Simulation summary

At the ωB97M-V//ωB97X-D3(BJ) level, the gas-phase dissociation InF(NH2)2⁻ → In(NH2)2⁻ + F (remark: not checked against measurements) shows a reaction energy for dissociation at 0 K of 4.08 eV.

According to ωB97M-V//ωB97X-D3(BJ), removal of one neutral chlorine atom from gaseous GeClBr2⁻ to leave GeBr2⁻ (remark: not checked against measurements) has a reaction energy for dissociation at 0 K of 4.26 eV.